First-principles data

Q: What does r2SCAN give for LiMgGaO3 in Imm2?
A: The average volume per atom is 8.8 A^3/atom.

Q: What does HISS+SOC give for AlIn4CuSe8 in P-42m, #111?
A: The average volume per atom is 27.2 A^3/atom.

Task: estimate the PBEsol result for WMoO5 in Amm2, #38.
Answer: average volume per atom 13.0 A^3/atom

Task: estimate the r2SCAN+SOC result for ZrIn2F6 in C2/m, #12 (under uniaxial strain of +1% in the [100] direction).
Answer: average volume per atom 19.5 A^3/atom

Q: What does TPSS give for La3MgN in Pm-3m, #221?
A: The average volume per atom is 27.4 A^3/atom.

Q: What does PBE0 give for ordered Sc0.5In0.5N in P-4m2, #115?
A: The average volume per atom is 14.9 A^3/atom.

Q: What does LDA give for TiNb in Fd-3m?
A: The average volume per atom is 16.5 A^3/atom.

Q: What does r2SCAN give for AlMgPt6 in Fm-3m, #225?
A: The average volume per atom is 14.9 A^3/atom.